First-principles data

Calculations on the band of the Si-O stretch of O bonded to Hf and Si (mixed with the motion of the slab's own bonds; one mode per cell) at the reacting site after the step O-H* + HfCl4 → O-HfCl3* + HCl on amorphous SiO2 slab bearing 4.1 OH per square nanometer of surface (slab model with a cell area of 1.5 nm²) with rev-vdW-DF2 (remark: not checked against measurements; one small patch, and a learned potential made the glass; the product may have lower forms) yield an infrared intensity (per cell, field normal to the surface) of 260 km/mol.
With r2SCAN molecular dynamics, we obtain for the recoil ejection of F from the surface of (001) face of monoclinic HfO2, reconstructed while bare and then modified by replacing O with 2 F at 8.5 per nm² (F atom 2.54 Å below the topmost atom, with 3 F-Hf bonds to the surface, 16.88 eV recoil along the outward surface normal, 1.06 nm² cell, 0 K, single trajectory) a rise of the F (at 4.15 fs) of 0.54 Å, a rise of the F (at 8.45 fs) of 1.08 Å, a rise of the F (at 12.41 fs) of 1.52 Å, a rise of the F (at 18.17 fs) of 2.02 Å, a rise of the F (at 26.01 fs) of 2.55 Å and a rise of the F (at 34.91 fs) of 3.04 Å.